Computed values

orthorhombic ZrSbAs [Pnma, orthorhombic] was studied in r²SCAN+rVV10, where its volume equals 22.1 Å³/atom.

Within r²SCAN+U, monoclinic AlInNi2O5 [C2/m, monoclinic] is found to have a formation energy of -1.97 eV/atom.

Within r²SCAN, cubic SnBa2 [Fm-3m, cubic] is found to have a volume of 49.8 Å³/atom.

Within r²SCAN+rVV10, monoclinic Cr2InBS6 [P2_1/m, monoclinic] is found to have a density of 3.71 g/cm³, an energy above competing phases of 108 meV/atom and a cohesive energy of 4.22 eV/atom.

Within r²SCAN, CaZrO [P3m1] is found to have a formation energy of -2.12 eV/atom.

Within r²SCAN, monoclinic TiBa2SiP4 [C2, monoclinic] is found to have a formation energy of -1.03 eV/atom.

Within r²SCAN+rVV10, triclinic BiSbF [P1, triclinic] is found to have a net magnetic moment of 0.00 μB/atom.

monoclinic SiO2 [P2, monoclinic] was studied in r²SCAN+rVV10, where its calculated band gap equals 6.41 eV. Experimentally, SiO2 (amorphous, fused silica) has a band gap of 9.0 eV (298 K).